formula	system	theory	remark	result
amorphous HfO2 with 6.7 OH/nm²	reaction O-H* + ZnEt2 → O-ZnEt* + C2H6 (ZnEt2 = diethylzinc) at a full inhibitor layer of (dimethylamino)trimethylsilane (bound by SiMe3(NMe2) + H* → SiC3H9* + C2H7N; 2.5 per nm²), less one molecule per cell,, slab cell with a surface area of 1.19 nm²	r²SCAN+rVV10	one patch of a glass that a learned potential made	transition-state H–C distance (reacting atoms) 1.43 Å; transition-state Zn–O distance (reacting atoms) 2.79 Å; transition-state O–H distance (reacting atoms) 1.23 Å; transition-state Zn–C distance (reacting atoms) 2.12 Å
amorphous SiO2 with 4.1 OH/nm²	reaction O-H* + RuCpEt(CO)2 → O-Ru(C5H5)(CO)2* + C2H6 (RuCpEt(CO)2 = dicarbonyl(cyclopentadienyl)(ethyl)ruthenium) at a full inhibitor layer of acetic acid (bound by AcOH + OH* → C2H3O2* + H2O; 3.4 per nm²), less one molecule per cell,, slab cell with a surface area of 1.45 nm²	r²SCAN+rVV10	one patch of a glass that a learned potential made; the slab has a lower form	transition-state H–C distance (reacting atoms) 1.29 Å; transition-state Ru–O distance (reacting atoms) 3.15 Å; transition-state O–H distance (reacting atoms) 1.43 Å; transition-state Ru–C distance (reacting atoms) 2.42 Å